Relaxed structures from a DFT study of these cases:
- MoO2Cl2 adsorbed on a full inhibitor layer of octylphosphonic acid (bound by OctPO3H2 + NH2* → PC8H18O3* + NH3; 4.3 per nm²) on amorphous Si3N4 with 4.3 NH2 and 4.3 NH per nm²
- the reaction N-H* + MoO2Cl2 → N-MoO2Cl* + HCl at a full inhibitor layer of octylphosphonic acid (bound by OctPO3H2 + NH2* → PC8H18O3* + NH3; 4.3 per nm²) on amorphous Si3N4 with 4.3 NH2 and 4.3 NH per nm²
- MoO2Cl2 adsorbed on a full inhibitor layer of octylphosphonic acid (bound by OctPO3H2 + NH2* → PC8H18O3* + NH3; 4.3 per nm²), less one molecule per cell, on amorphous Si3N4 with 4.3 NH2 and 4.3 NH per nm²
- the reaction [C8H17O3P]H* + MoO2Cl2 → [C8H17O3P]MoO2Cl* + HCl at a full inhibitor layer of octylphosphonic acid (bound by OctPO3H2 + NH2* → PC8H18O3* + NH3; 4.3 per nm²), less one molecule per cell, on amorphous Si3N4 with 4.3 NH2 and 4.3 NH per nm²
- the reaction N-H* + MoO2Cl2 → N-MoO2Cl* + HCl at a full inhibitor layer of octylphosphonic acid (bound by OctPO3H2 + NH2* → PC8H18O3* + NH3; 4.3 per nm²), less one molecule per cell, on amorphous Si3N4 with 4.3 NH2 and 4.3 NH per nm²

They can include metastable forms and reference structures, such as a clean host or a free molecule. Learned potentials proposed many of the starting structures, and made any amorphous part.

A slab (C32Cl2H92MoN42O14P4Si31), relaxed in r2SCAN+rVV10 with the first 39 atoms held:
218
Lattice="10.7284 0 0 0.5929 10.8538 0 0 0 35" pbc="T T F"
H 2.188 4.547 6
H 5.754 2.33 6.18
H 10.494 4.261 6.169
H 3.997 7.335 6.398
H 6.981 8.052 6.418
H 3.483 2.948 6.589
H 6.258 10.457 6.727
H 5.228 4.859 6.786
Si 1.007 4.577 6.898
H 1.956 8.568 7.009
H 10.335 1.802 7.178
N 3.734 6.919 7.282
Si 5.192 1.868 7.478
N 3.711 2.662 7.536
N 8.811 6.255 7.483
H 2.967 10.382 7.474
N 5.474 0.144 7.553
H 8.732 0.884 7.606
H 11.187 8.916 7.608
N 0.959 6.191 7.706
Si 7.428 7.49 7.714
N 8.138 0.096 7.828
Si 4.791 5.75 7.882
Si 2.231 7.385 7.867
N 10.335 8.554 8.019
N 1.193 3.546 8.275
Si 10.277 6.88 8.401
N 3.258 10.443 8.433
Si 10.619 2.415 8.501
N 6.178 6.616 8.522
Si 6.697 0.455 8.707
N 6.376 2.136 8.839
Si 2.889 3.427 8.774
Si 9.291 9.658 8.783
Si 8.696 4.95 8.914
N 7.897 8.588 8.904
N 9.094 3.269 8.985
N 3.942 4.813 9.137
N 2.371 7.853 9.543
Si 2.256 0.791 9.619
N 0.537 1.144 9.559
Si 3.485 9.255 9.627
Si 7.485 3.038 9.849
N 9.801 5.964 9.795
N 7.274 4.748 9.886
N 3.085 2.252 9.988
N 4.978 8.651 10.035
Si 6.636 8.916 10.035
Si 6.417 6.202 10.216
N 7.097 10.529 10.332
N 9.631 10.534 10.309
Si 3.942 5.072 10.834
N 3.38 10.535 10.821
Si 10.492 0.317 10.89
Si 1.983 7.039 11.084
N 7.017 7.595 11.103
N 4.999 6.291 11.212
N 2.305 5.329 11.258
N 7.748 2.499 11.485
Si 10.028 5.756 11.467
Si 8.407 10.328 11.502
Si 3.67 2.456 11.609
Si 4.722 7.932 11.646
N 0.924 9.717 11.603
N 4.673 3.789 11.652
N 0.399 7.065 11.739
N 10.534 4.137 11.862
N 4.744 1.244 12.148
N 3.023 7.981 12.126
N 10.466 1.392 12.267
Si 9.397 2.807 12.33
Si 10.605 8.572 12.322
N 8.949 8.847 12.338
Si 4.379 10.708 12.258
Si 1.461 4.263 12.366
Si 6.434 1.732 12.523
N 2.22 2.712 12.542
N 8.738 6.048 12.544
Si 7.895 7.501 12.548
H 4.802 4.134 12.617
N 5.235 9.273 12.642
Si 2.185 9.392 12.709
N 7.371 0.361 12.861
Si 1.277 1.425 13.184
H 8.55 5.307 13.221
N 2.901 10.843 13.292
H 5.439 9.137 13.63
H 7.938 10.799 13.783
O 6.206 2.553 13.936
N 8.956 3.322 13.894
O 1.5 4.971 13.88
O 6.994 7.561 13.905
N 0.882 8.729 13.853
O 4.053 5.159 14.027
H 1.077 7.861 14.344
H 8.164 2.927 14.378
H 9.721 3.517 14.525
H 0.629 9.46 14.579
O 0.86 1.834 14.722
P 2.807 5.089 14.822
H 2.714 7.39 15.149
O 4.103 1.88 15.246
H 9.374 7.553 15.168
H 8.973 9.274 15.215
P 5.624 1.902 15.31
O 6.266 0.555 15.503
P 7.098 7.793 15.498
H 3.315 3.104 15.564
C 8.806 8.315 15.718
O 6.108 8.99 15.729
H 6.427 9.96 15.671
O 2.727 3.905 15.832
C 2.491 6.547 15.811
O 11.172 10.594 15.768
H 2.975 0.945 15.919
P 0.751 0.899 16.009
H 5.818 4.098 16.148
H 1.431 6.584 16.09
O 2.209 0.455 16.349
O 6.746 6.585 16.253
C 6.163 3.119 16.501
H 7.257 3.152 16.488
H 10.53 2.916 16.781
H 4.433 6.573 16.756
H 3.245 8.825 16.9
C 3.383 6.689 17.048
H 10.408 8.468 17.106
C 9.317 8.389 17.157
C 0.172 2.024 17.296
H 8.71 10.453 17.277
H 9.08 7.456 17.677
C 3.172 8.059 17.681
H 10.041 1.558 17.787
H 2.189 2.608 17.773
H 3.153 5.89 17.76
H 4.577 2.569 17.85
C 5.641 2.826 17.909
C 8.796 9.589 17.945
H 7.71 4.756 18.145
H 2.147 8.128 18.074
H 6.148 1.944 18.318
C 1.255 2.418 18.304
H 7.786 9.387 18.323
H 0.704 4.49 18.408
H 5.237 4.864 18.442
H 5.178 8.39 18.363
H 3.822 10.508 18.493
H 10.705 10.223 18.67
C 5.803 4.016 18.847
C 4.164 8.418 18.78
H 1.453 1.576 18.974
C 0.915 3.668 19.106
C 7.237 4.468 19.09
C 9.732 9.942 19.095
C 3.87 9.807 19.334
H 8.299 1.053 19.359
H 2.991 4.095 19.408
H 7.819 3.633 19.506
H 6.816 6.518 19.543
H 4.136 7.671 19.584
H 10.728 3.52 19.693
H 9.336 6.215 19.726
H 9.924 9.051 19.706
H 5.347 3.765 19.812
H 2.865 9.81 19.78
H 3.885 1.541 19.901
H 5.876 10.33 19.92
C 8.625 0.211 19.986
C 2.075 4.062 20.012
C 7.27 5.654 20.045
H 1.731 6.187 19.978
H 10.55 1.057 20.435
C 4.868 10.337 20.354
H 8.324 10.727 20.523
C 8.649 6.033 20.563
C 1.91 5.398 20.722
C 3.922 0.901 20.791
H 2.241 3.273 20.756
H 6.627 5.433 20.909
H 4.02 5.752 20.907
H 8.24 8.12 20.863
C 9.665 0.708 20.983
H 9.074 5.192 21.126
H 2.903 0.903 21.199
H 4.911 9.678 21.229
H 8.735 2.627 21.26
H 5.905 1.52 21.413
H 1.018 5.373 21.359
H 10.707 7.729 21.413
C 8.584 7.266 21.456
H 2.825 7.888 21.506
C 3.134 5.761 21.555
H 10.602 10.724 21.604
C 4.884 1.502 21.806
C 9.163 1.831 21.882
H 4.605 2.528 22.06
C 9.901 7.598 22.139
H 0.321 2.861 22.16
H 7.809 7.103 22.213
H 3.306 4.978 22.306
C 3.04 7.113 22.251
H 5.172 7.497 22.326
H 8.337 1.459 22.499
H 4.895 0.919 22.73
H 9.842 8.524 22.718
C 10.258 2.411 22.767
H 10.203 6.797 22.82
O 7.31 9.784 22.818
H 2.189 7.11 22.941
C 4.315 7.466 23.005
H 10.719 1.634 23.381
H 9.873 3.182 23.437
H 4.239 8.442 23.492
H 4.533 6.723 23.777
Mo 7.492 9.667 24.48
Cl 7.469 7.509 25.116
Cl 9.395 10.696 25.097
O 6.183 10.463 25.159

A slab (C32Cl2H92MoN42O14P4Si31), relaxed in r2SCAN+rVV10 with the first 39 atoms held:
218
Lattice="10.7284 0 0 0.5929 10.8538 0 0 0 35" pbc="T T F"
H 2.188 4.547 6
H 5.754 2.33 6.18
H 10.494 4.261 6.169
H 3.997 7.335 6.398
H 6.981 8.052 6.418
H 3.483 2.948 6.589
H 6.258 10.457 6.727
H 5.228 4.859 6.786
Si 1.007 4.577 6.898
H 1.956 8.568 7.009
H 10.335 1.802 7.178
N 3.734 6.919 7.282
Si 5.192 1.868 7.478
N 3.711 2.662 7.536
N 8.811 6.255 7.483
H 2.967 10.382 7.474
N 5.474 0.144 7.553
H 8.732 0.884 7.606
H 11.187 8.916 7.608
N 0.959 6.191 7.706
Si 7.428 7.49 7.714
N 8.138 0.096 7.828
Si 4.791 5.75 7.882
Si 2.231 7.385 7.867
N 10.335 8.554 8.019
N 1.193 3.546 8.275
Si 10.277 6.88 8.401
N 3.258 10.443 8.433
Si 10.619 2.415 8.501
N 6.178 6.616 8.522
Si 6.697 0.455 8.707
N 6.376 2.136 8.839
Si 2.889 3.427 8.774
Si 9.291 9.658 8.783
Si 8.696 4.95 8.914
N 7.897 8.588 8.904
N 9.094 3.269 8.985
N 3.942 4.813 9.137
N 2.371 7.853 9.543
Si 2.254 0.791 9.621
N 0.536 1.148 9.564
Si 3.483 9.255 9.63
N 9.801 5.962 9.794
Si 7.485 3.038 9.851
N 7.275 4.748 9.887
N 3.082 2.252 9.99
N 4.978 8.653 10.037
Si 6.635 8.916 10.035
Si 6.416 6.201 10.214
N 7.098 10.529 10.332
N 9.632 10.541 10.309
Si 3.943 5.069 10.832
N 3.376 10.535 10.828
Si 10.491 0.322 10.897
Si 1.983 7.034 11.078
N 7.016 7.595 11.105
N 2.3 5.322 11.241
N 4.998 6.29 11.204
N 7.746 2.498 11.489
Si 10.028 5.754 11.465
Si 8.409 10.329 11.5
Si 3.667 2.453 11.611
N 4.676 3.782 11.643
Si 4.72 7.928 11.646
N 0.923 9.719 11.601
N 0.399 7.063 11.73
N 10.53 4.133 11.863
N 4.742 1.239 12.149
N 3.021 7.978 12.12
N 10.465 1.391 12.283
Si 9.394 2.806 12.339
Si 10.607 8.57 12.315
N 8.953 8.848 12.332
Si 4.375 10.707 12.268
Si 1.459 4.26 12.354
Si 6.431 1.727 12.524
N 8.74 6.048 12.543
Si 7.901 7.503 12.544
N 2.218 2.71 12.552
H 4.816 4.138 12.601
N 5.23 9.268 12.648
Si 2.184 9.388 12.704
N 7.37 0.357 12.862
Si 1.273 1.425 13.209
H 8.554 5.309 13.224
N 2.895 10.838 13.307
H 5.434 9.125 13.634
N 0.884 8.711 13.841
H 7.927 10.785 13.779
O 6.203 2.539 13.945
N 8.947 3.324 13.901
O 1.513 4.996 13.854
O 4.066 5.288 13.889
O 7.016 7.58 13.91
H 1.081 7.835 14.316
H 8.13 2.96 14.369
H 9.702 3.512 14.547
H 0.656 9.436 14.582
P 2.856 5.167 14.734
O 0.851 1.841 14.752
H 2.774 7.473 15.103
O 4.066 1.848 15.175
H 9.423 7.492 15.234
P 5.583 1.876 15.299
H 9.035 9.218 15.253
H 3.372 3.141 15.445
O 6.233 0.537 15.51
P 7.136 7.757 15.505
O 2.87 3.986 15.741
C 2.557 6.613 15.744
H 6.445 9.919 15.7
C 8.844 8.265 15.758
O 6.152 8.946 15.787
O 11.284 10.53 15.773
H 2.947 1.051 16.009
P 0.729 0.921 16.051
H 5.794 4.085 16.095
H 1.509 6.658 16.069
O 6.789 6.525 16.222
C 6.06 3.104 16.505
O 2.187 0.678 16.554
H 7.151 3.088 16.584
H 4.528 6.453 16.587
H 0.515 3.929 16.765
C 3.51 6.658 16.935
H 9.606 2.056 16.994
H 3.744 8.801 16.952
C 9.295 8.35 17.219
H 10.389 8.408 17.221
C 10.65 1.924 17.299
H 8.855 10.447 17.283
C 0.613 3.25 17.618
H 3.243 5.859 17.63
H 4.333 2.734 17.743
H 1.686 3.073 17.721
H 9.015 7.432 17.746
C 3.502 7.997 17.656
C 5.407 2.898 17.875
C 8.755 9.578 17.944
H 7.547 4.669 18.04
H 2.498 8.214 18.045
H 7.681 9.466 18.141
H 10.63 1.28 18.187
H 5.809 1.991 18.344
H 5.134 4.977 18.357
H 0.942 5.865 18.4
H 5.503 7.763 18.355
C 5.625 4.101 18.789
H 9.791 4.241 18.755
C 4.519 7.982 18.786
C 10.835 3.938 18.882
C 7.096 4.422 19.005
H 10.575 9.926 19.02
H 4.889 10.099 18.95
H 8.431 1.102 19.173
C 0.963 5.152 19.236
C 9.5 9.861 19.242
H 2.009 4.832 19.332
H 7.599 3.52 19.379
H 6.962 6.505 19.522
H 4.29 7.147 19.461
C 4.594 9.263 19.599
H 10.851 3.226 19.717
H 5.143 3.907 19.754
C 8.454 0.296 19.918
H 9.388 9.016 19.936
C 7.359 5.581 19.958
H 8.441 5.722 20.025
H 1.418 7.774 20.029
H 3.598 9.514 19.985
Cl 2.711 1.849 20.22
H 7.421 0.185 20.266
H 10.242 6.225 20.41
H 6.573 8.911 20.365
C 0.544 5.869 20.512
H 10.372 0.855 20.71
C 5.571 9.131 20.759
C 1.431 7.057 20.86
H 5.336 0.371 21.047
H 8.766 2.787 20.983
H 2.471 6.723 20.963
C 9.345 0.722 21.078
H 0.541 5.159 21.348
C 6.81 5.397 21.369
H 5.727 5.579 21.384
H 5.292 8.258 21.365
C 8.883 2.011 21.746
H 6.941 4.355 21.684
H 1.794 9.73 21.67
C 5.649 10.357 21.655
H 9.992 10.772 21.823
H 7.47 7.341 22.022
H 10.681 8.071 22.048
C 1.002 7.765 22.14
H 4.644 10.56 22.051
H 7.887 1.861 22.178
Mo 3.397 2.671 22.202
O 5.072 2.683 22.282
O 2.91 4.273 22.313
H 10.822 2.733 22.37
C 7.486 6.308 22.387
H 7.636 9.999 22.441
H 8.545 6.031 22.461
C 1.864 8.979 22.462
H 2.916 8.697 22.557
C 9.847 2.505 22.813
C 6.626 10.197 22.811
H 1.04 7.052 22.971
H 9.488 3.416 23.296
H 6.076 0.241 23.43
H 6.339 9.358 23.45
H 1.56 9.455 23.397
H 10.008 1.751 23.588
H 5.79 6.557 23.712
C 6.835 6.236 23.761
Cl 2.592 1.534 23.968
H 6.843 5.211 24.142
H 7.346 6.869 24.489

A slab (C32H92N42O12P4Si31), relaxed in r2SCAN+rVV10 with the first 39 atoms held:
213
Lattice="10.7284 0 0 0.5929 10.8538 0 0 0 32.5" pbc="T T F"
H 2.188 4.547 6
H 5.754 2.33 6.18
H 10.494 4.261 6.169
H 3.997 7.335 6.398
H 6.981 8.052 6.418
H 3.483 2.948 6.589
H 6.258 10.457 6.727
H 5.228 4.859 6.786
Si 1.007 4.577 6.898
H 1.956 8.568 7.009
H 10.335 1.802 7.179
N 3.734 6.919 7.282
Si 5.192 1.868 7.478
N 3.711 2.662 7.536
N 8.811 6.255 7.483
H 2.967 10.382 7.474
N 5.474 0.144 7.553
H 8.732 0.884 7.606
H 11.187 8.916 7.608
N 0.959 6.191 7.706
Si 7.428 7.49 7.714
N 8.138 0.096 7.828
Si 4.791 5.75 7.882
Si 2.231 7.385 7.867
N 10.335 8.554 8.019
N 1.193 3.546 8.275
Si 10.277 6.88 8.401
N 3.258 10.443 8.433
Si 10.619 2.415 8.501
N 6.178 6.616 8.522
Si 6.697 0.455 8.707
N 6.376 2.136 8.839
Si 2.889 3.427 8.774
Si 9.291 9.658 8.783
Si 8.696 4.95 8.914
N 7.897 8.588 8.904
N 9.094 3.269 8.985
N 3.942 4.813 9.137
N 2.371 7.853 9.543
Si 2.254 0.791 9.621
N 0.536 1.148 9.563
Si 3.484 9.255 9.629
Si 7.486 3.038 9.848
N 9.801 5.96 9.793
N 7.274 4.748 9.887
N 3.08 2.254 9.992
N 4.979 8.651 10.036
Si 6.636 8.916 10.036
Si 6.417 6.201 10.215
N 7.097 10.529 10.333
N 9.63 10.542 10.309
Si 3.943 5.068 10.833
N 3.377 10.535 10.825
Si 10.492 0.321 10.894
Si 1.984 7.033 11.077
N 7.017 7.595 11.106
N 2.303 5.322 11.249
N 5 6.288 11.207
N 7.749 2.498 11.485
Si 10.029 5.754 11.465
Si 8.407 10.333 11.501
Si 3.664 2.453 11.614
N 4.672 3.782 11.648
Si 4.722 7.928 11.645
N 0.925 9.719 11.595
N 0.398 7.064 11.724
N 10.533 4.135 11.868
N 3.023 7.977 12.119
N 4.739 1.24 12.152
N 10.464 1.39 12.28
Si 9.396 2.807 12.337
Si 10.606 8.571 12.309
N 8.953 8.852 12.332
Si 4.375 10.705 12.264
Si 1.462 4.261 12.365
Si 6.43 1.734 12.518
N 8.742 6.051 12.543
Si 7.902 7.507 12.547
N 2.216 2.707 12.558
H 4.812 4.136 12.607
N 5.231 9.268 12.646
Si 2.182 9.385 12.702
N 7.366 0.363 12.863
Si 1.27 1.421 13.209
H 8.556 5.315 13.227
N 2.895 10.835 13.304
H 5.427 9.135 13.637
N 0.881 8.7 13.829
H 7.932 10.794 13.781
O 6.205 2.569 13.923
N 8.954 3.32 13.902
O 1.521 4.988 13.869
O 4.074 5.254 13.939
O 7.025 7.576 13.917
H 1.077 7.819 14.294
H 8.156 2.929 14.378
H 9.716 3.508 14.54
H 0.661 9.422 14.582
O 0.84 1.816 14.758
P 2.852 5.16 14.77
H 2.743 7.459 15.051
O 4.087 1.894 15.196
P 5.605 1.941 15.297
H 9.379 7.624 15.334
H 8.971 9.341 15.276
O 6.266 0.611 15.536
H 3.361 3.161 15.509
P 7.078 7.859 15.499
H 6.406 10.029 15.64
C 2.526 6.631 15.733
O 6.075 9.058 15.655
O 2.841 3.997 15.799
C 8.766 8.405 15.804
O 0.587 10.474 15.754
P 0.764 0.862 16.036
H 2.985 1.041 15.959
H 1.467 6.669 16.018
H 5.751 4.163 16.063
O 6.706 6.668 16.272
O 2.236 0.62 16.486
C 6.094 3.201 16.464
H 7.188 3.247 16.47
H 4.465 6.616 16.675
H 3.523 8.935 16.729
H 0.509 3.842 16.944
C 3.424 6.801 16.956
H 9.658 1.943 17.065
C 10.707 1.794 17.344
C 9.148 8.539 17.282
H 10.241 8.58 17.334
H 8.809 10.654 17.301
C 3.296 8.21 17.519
C 0.669 3.098 17.731
H 3.152 6.058 17.711
H 4.482 2.701 17.806
H 1.75 2.939 17.765
H 8.827 7.643 17.824
H 2.255 8.4 17.817
C 5.542 2.968 17.872
C 8.595 9.795 17.947
H 7.627 4.75 17.998
H 7.501 9.741 18.024
H 10.701 1.095 18.189
H 6.052 2.11 18.326
H 5.143 5.034 18.298
H 5.254 8.269 18.385
H 0.661 5.698 18.548
H 4.417 10.594 18.464
C 4.222 8.464 18.699
C 5.691 4.204 18.756
C 7.137 4.631 18.97
C 0.215 3.666 19.069
H 9.857 3.805 19.072
H 6.833 6.745 19.128
H 8.457 1.328 19.224
C 4.109 9.883 19.24
H 10.295 9.993 19.244
H 1.991 4.85 19.311
C 9.199 10.038 19.325
C 0.904 4.994 19.356
H 3.053 10.107 19.448
H 7.664 3.832 19.507
H 4.003 7.747 19.501
H 5.216 4.002 19.723
C 7.283 5.945 19.728
H 8.349 6.193 19.809
C 8.208 0.526 19.931
H 0.443 2.946 19.867
H 0.996 7.613 19.971
H 8.917 9.225 20.007
H 7.119 0.568 20.056
H 5.982 9.891 20.292
H 4.622 1.379 20.354
C 4.926 10.107 20.501
C 0.541 5.637 20.688
H 10.181 5.746 20.76
H 2.293 6.869 20.883
C 1.204 7 20.859
C 4.215 0.659 21.074
H 9.971 0.717 21.148
H 8.912 2.952 21.108
H 5.579 5.903 21.052
C 6.672 5.952 21.124
H 3.154 0.914 21.19
C 8.884 0.813 21.266
H 6.86 8.081 21.314
H 4.62 9.38 21.265
H 1.395 9.703 21.367
H 0.834 4.976 21.512
H 6.983 5.052 21.672
C 8.569 2.196 21.823
H 7.483 2.322 21.899
C 7.061 7.191 21.921
H 8.595 0.044 21.996
H 10.411 7.958 22.029
H 8.144 7.179 22.091
C 0.759 7.766 22.097
H 5.978 0.506 22.327
C 1.505 9.083 22.261
C 4.927 0.797 22.413
H 2.574 8.912 22.41
H 4.894 1.821 22.792
H 0.903 7.143 22.987
H 10.303 2.362 23.113
H 5.25 7.379 23.093
H 1.136 9.659 23.112
H 4.469 0.147 23.163
C 9.215 2.457 23.176
C 6.33 7.307 23.25
H 8.99 3.46 23.542
H 6.644 8.193 23.807
H 8.865 1.742 23.925
H 6.513 6.432 23.879

A slab (C32H92N42O12P4Si31), relaxed in r2SCAN+rVV10 with the first 39 atoms held:
213
Lattice="10.7284 0 0 0.5929 10.8538 0 0 0 32.5" pbc="T T F"
H 2.188 4.547 6
H 5.754 2.33 6.18
H 10.494 4.261 6.169
H 3.997 7.335 6.398
H 6.981 8.052 6.418
H 3.483 2.948 6.589
H 6.258 10.457 6.727
H 5.228 4.859 6.786
Si 1.007 4.577 6.898
H 1.956 8.568 7.009
H 10.335 1.802 7.179
N 3.734 6.919 7.282
Si 5.192 1.868 7.478
N 3.711 2.662 7.536
N 8.811 6.255 7.483
H 2.967 10.382 7.474
N 5.474 0.144 7.553
H 8.732 0.884 7.606
H 11.187 8.916 7.608
N 0.959 6.191 7.706
Si 7.428 7.49 7.714
N 8.138 0.096 7.828
Si 4.791 5.75 7.882
Si 2.231 7.385 7.867
N 10.335 8.554 8.019
N 1.193 3.546 8.275
Si 10.277 6.88 8.401
N 3.258 10.443 8.433
Si 10.619 2.415 8.501
N 6.178 6.616 8.522
Si 6.697 0.455 8.707
N 6.376 2.136 8.839
Si 2.889 3.427 8.774
Si 9.291 9.658 8.783
Si 8.696 4.95 8.914
N 7.897 8.588 8.904
N 9.094 3.269 8.985
N 3.942 4.813 9.137
N 2.371 7.853 9.543
Si 2.255 0.792 9.619
N 0.536 1.145 9.561
Si 3.486 9.255 9.626
Si 7.486 3.037 9.849
N 9.801 5.962 9.793
N 7.274 4.747 9.886
N 3.081 2.255 9.993
N 4.979 8.648 10.029
Si 6.636 8.917 10.034
Si 6.418 6.201 10.214
N 7.096 10.53 10.334
N 9.631 10.535 10.313
Si 3.943 5.072 10.835
N 3.38 10.536 10.82
Si 10.492 0.317 10.894
Si 1.983 7.037 11.08
N 7.023 7.593 11.097
N 5.002 6.29 11.214
N 2.305 5.327 11.262
N 7.749 2.499 11.486
Si 10.03 5.753 11.463
Si 8.405 10.332 11.505
Si 3.663 2.458 11.617
Si 4.722 7.932 11.642
N 0.925 9.718 11.609
N 4.667 3.791 11.661
N 0.397 7.065 11.728
N 10.533 4.134 11.858
N 3.026 7.977 12.122
N 4.74 1.247 12.155
N 10.466 1.389 12.274
Si 9.4 2.807 12.333
Si 10.606 8.569 12.322
N 8.951 8.852 12.345
Si 4.38 10.706 12.256
Si 1.456 4.263 12.37
Si 6.429 1.741 12.526
N 8.742 6.048 12.54
Si 7.9 7.501 12.541
N 2.215 2.712 12.556
H 4.793 4.136 12.625
N 5.239 9.272 12.631
Si 2.187 9.383 12.71
N 7.36 0.365 12.866
Si 1.276 1.416 13.196
H 8.56 5.314 13.226
N 2.904 10.834 13.297
H 5.437 9.153 13.625
N 0.894 8.695 13.844
H 7.934 10.797 13.784
O 6.212 2.579 13.931
N 8.967 3.317 13.901
O 1.47 4.982 13.882
O 7 7.543 13.895
O 4.02 5.14 14.065
H 1.097 7.811 14.303
H 8.178 2.918 14.386
H 9.736 3.506 14.532
H 0.677 9.412 14.6
O 0.861 1.8 14.743
P 2.762 5.086 14.844
O 4.094 1.908 15.211
H 2.745 7.392 15.215
H 8.804 9.494 15.23
P 5.61 1.979 15.317
H 9.377 7.829 15.305
P 7.027 7.916 15.457
O 6.03 9.133 15.519
O 6.286 0.659 15.591
H 3.255 3.11 15.573
H 6.382 10.1 15.585
O 2.657 3.895 15.847
C 8.681 8.545 15.761
O 0.61 10.481 15.78
C 2.482 6.541 15.853
P 0.812 0.861 16.029
H 3.034 1.018 15.957
H 5.759 4.218 16.072
H 1.427 6.625 16.14
O 6.64 6.77 16.286
O 2.281 0.561 16.452
C 6.075 3.253 16.483
H 7.168 3.284 16.547
H 4.399 6.227 16.778
H 3.876 8.647 16.826
H 9.772 2.104 16.895
C 3.405 6.575 17.078
C 9.028 8.723 17.242
C 10.774 1.884 17.279
H 0.598 2.827 17.343
H 10.088 6.852 17.26
H 9.856 9.434 17.282
C 3.563 7.985 17.64
H 4.373 2.96 17.775
H 3.032 5.881 17.838
H 8.189 9.188 17.773
C 5.465 3.001 17.862
C 9.449 7.433 17.94
H 2.599 8.373 17.995
H 5.52 9.851 18.028
H 8.577 6.802 18.144
H 5.782 2.021 18.231
H 10.472 0.113 18.484
H 5.444 5.042 18.536
H 5.452 7.402 18.456
C 10.691 1.176 18.641
C 4.615 8.047 18.745
H 2.113 1.152 18.888
C 5.834 4.077 18.876
H 6.925 4.191 18.909
H 11.079 8.373 18.965
C 5.162 9.448 18.984
H 6.769 0.245 19.085
H 9.836 1.574 19.194
H 0.602 5.866 19.206
C 10.233 7.718 19.214
H 4.359 10.122 19.312
C 1.219 1.315 19.499
H 4.209 7.639 19.681
H 7.041 8.707 19.727
H 1.285 2.343 19.878
C 10.762 6.478 19.92
H 9.607 8.291 19.909
C 6.302 9.475 19.996
C 6.985 10.833 20.08
H 4.267 3.382 20.172
H 5.638 0.734 20.326
C 5.296 3.754 20.267
H 9.921 5.858 20.255
H 1.901 10.165 20.259
H 7.012 6.038 20.505
C 1.214 0.329 20.66
H 5.877 2.928 20.694
H 1.769 7.431 20.759
H 8.937 10.22 20.805
H 4.613 5.699 20.875
H 5.925 9.193 20.987
C 7.532 0.042 21.087
C 0.922 6.824 21.108
H 0.24 0.362 21.166
H 3.279 0.647 21.175
H 7.952 1.05 21.152
C 5.308 4.931 21.235
H 2.054 4.996 21.18
C 6.678 5.566 21.438
C 2.313 0.57 21.687
H 7.417 4.785 21.669
H 11.09 7.463 21.802
H 8.317 7.803 21.787
C 1.451 5.611 21.861
H 7.789 10.61 22.086
H 2.147 1.542 22.172
H 4.92 4.6 22.205
H 0.607 4.983 22.171
H 5.905 7.352 22.341
H 3.306 9.395 22.284
C 6.681 6.607 22.551
C 8.027 7.299 22.712
C 2.956 10.328 22.747
H 3.146 6.596 22.789
H 4.874 0.783 22.898
H 8.812 6.576 22.954
C 2.28 5.997 23.079
H 1.935 10.126 23.092
H 5.705 9.911 23.167
H 6.392 6.127 23.493
H 8.007 8.049 23.506
H 2.649 5.119 23.612
C 5.306 10.826 23.612
H 1.687 6.591 23.779
C 3.831 10.658 23.953
H 2.862 0.721 24.422
H 5.305 0.195 24.502
H 3.722 9.865 24.699
